Computed values

compound & space group & functional & calculated excess of the least direct gap over the band gap by G0W0, before the exciton [eV] \\
\hline
ordered Cs0.5K1.5Se0.5S0.5 & R-3m, no. 166 & G0W0 from r²SCAN & 0.13 \\
α-LiAlO2 & - & G0W0 from r²SCAN & 0.11 \\
scandium rhodium sulfide (Sc3RhS6) & Fdd2, no. 43 & G0W0 from r²SCAN & 0.00 \\
AlN & F-43m & G0W0 from r²SCAN & 0.95 \\